Calculations on the (001) surface plane of rock-salt NaF (11.6-Å-thick slab) with revPBE+D3(BJ) yield an electron affinity χ of 1.00 eV. With GGA-PBEsol, we obtain for HfTi2N3 in I4/mmm a near-Fermi-level density of states (DOS, window half-width ≈ 0.2 eV) of 0.362 states/eV per atom, a modulus of rigidity (Hill average) of 187.1 GPa, an isotropic Young's modulus in the Voigt–Reuss–Hill (VRH) scheme of 460.8 GPa, a second-order elastic constant C$_{11}$ of 545.8 GPa, a second-order elastic constant C$_{12}$ of 217.0 GPa and a second-order elastic constant C$_{13}$ of 114.0 GPa. With GGA-PBE, we obtain for the (110) surface plane of CuNi$_{2}$Co in P4mm, no. 99 (5.3-Å-thick slab) a mean nearest-neighbour distance of 2.452 angstrom, a distance between the top and bottom atomic planes of the slab of 3.578 angstrom and a min. internuclear distance of 2.401 angstrom. Calculations on AlGaSeS$_{2}$ in Cm, no. 8 with GGA-PBEsol yield a theoretical density of 4.020 g cm⁻³, a mean nearest-neighbour distance of 2.355 angstrom, a lattice parameter along the a axis of 15.51 angstrom, a unit-cell edge length b of 3.678 angstrom, a c of 7.108 angstrom and a conventional unit-cell parameter β of 102.2 degrees. Calculations on rock-salt AlN with r²SCAN yield a calculated E$_{gap}$ of 5.56 eV. Experimentally, AlN (phase not stated) has a band gap of 6.2 eV (extrapolated to 0 K, Varshni fit). With GGA-PBEsol, we obtain for a neutral Ti-on-Ba antisite in TiZrBa$_{2}$O$_{6}$ in Fm-3m, no. 225 (30-atom supercell, referenced to the pure elements) an E$_{form}$ of 3.34 eV. With GGA-PBE, we obtain for substitutional Pb on the Bi site (4-fold site) in Bi$_{2}$Pt$_{2}$LaLu in R3m, no. 160 (25% Pb-doped) (remark: doubtful) a near-Fermi-level density of states (DOS, window half-width ≈ 0.4 eV) of 0.307 states/eV per atom. With GGA-PBEsol, we obtain for MoSnO$_{5}$ in Pmc2$_{1}$, no. 26 a cell volume per atom of 16.2 Å3/atom. With LDA, we obtain for the (010) surface plane of SnGeSi$_{4}$ in Imm2, no. 44 (H-terminated 6.0 Å slab) a VBM depth below vacuum of 4.20 eV. Calculations on PdCoFe$_{2}$ in Cmcm, no. 63 with GGA-PBEsol yield a heat of formation of 0.07 eV per atom. With r²SCAN, we obtain for MgAuY in P-62m, no. 189 a near-Fermi-level density of states (DOS, window half-width ≈ 0.4 eV) of 0.762 states/eV per atom. Calculations on substitutional Bi on the Ge site in beta-Ge$_{3}$N$_{4}$ (1 out of 12) with LDA (remark: doubtful) yield a net spin magnetisation per cell of 0.455 μB and a maximum atom-resolved spin moment of 0.077 μB. With GGA-PBE, we obtain for HgCd$_{3}$Se$_{4}$ in Pm, no. 6 a cell volume per atom of 29.9 Å3/atom. Calculations on MnNiTe2 in P-3m1 with GGA-PBE (remark: doubtful: it includes the strain energy of another functional's geometry) yield a heat of formation of -0.12 eV per atom. With GGA-PBEsol, we obtain for the (11-20) surface plane of Mg$_{3}$Hg$_{2}$S$_{4}$Se in R3m, no. 160 (8.2-Å-thick slab) a surface energy γ of 0.40 J/m2. With GGA-PBEsol, we obtain for the (010) surface plane of AlGa$_{2}$P$_{2}$As in Imm2, no. 44 (7.8-Å-thick slab) a mean nearest-neighbour distance of 2.354 angstrom, a distance between the top and bottom atomic planes of the slab of 6.406 angstrom and a min. internuclear distance of 2.320 angstrom. Calculations on substitutional Zn on the Al site in AlInMgO$_{4}$ in R3m, no. 160 (1 out of 4) with GGA-PBEsol yield a net spin magnetisation per cell of 1 μB and a maximum atom-resolved spin moment of 0.191 μB. With PBE+D3(BJ), we obtain for a 2D sheet of 3R-NbS$_{2}$ (1-layer slab) an E$_{vac}$ − E$_{F}$ of 6.06 eV. With GGA-PBE, we obtain for a neutral N vacancy (site 6 of 6) in Sn2Ge3SiN8 in Cm (28-atom cell, from the pure elements) (remark: doubtful: it includes the strain energy of another functional's geometry) an E$_{form}$ of 1.54 eV. Calculations on a neutral S vacancy (site 2 of 4) in Ga$_{3}$InS$_{4}$ in P3m1, no. 156 (supercell of 32 atoms) with r2SCAN+D3(BJ) (remark: doubtful: the k-points may have missed a band edge, or a crossing of bands) yield a calculated largest spacing between adjacent energy levels near the Fermi level of 0.643 eV. With GGA-PBEsol, we obtain for a neutral As vacancy (site 1 of 2) in Al$_{6}$PAs$_{2}$Sb$_{3}$ in Pm, no. 6 (supercell of 48 atoms) a mean outward relaxation of the nearest neighbours around the defect of -0.163 angstrom and a maximum host-atom displacement of 0.971 angstrom. With GGA-PBE, we obtain for a (100) film of SnSi (about 11 Å thick, with Al for the outermost Si) (remark: doubtful) a near-Fermi-level density of states (DOS, window half-width ≈ 0.2 eV) of 0.483 states/eV per atom. With SCAN, we obtain for a 2D sheet of Sn$_{3}$S$_{2}$Se$_{4}$ a VBM depth below vacuum of 6.45 eV. With r²SCAN, we obtain for AlGa$_{3}$N$_{2}$P$_{2}$ in Cm, no. 8 a lattice parameter along the a axis of 11.60 angstrom, a unit-cell edge length b of 3.516 angstrom and a c of 6.102 angstrom.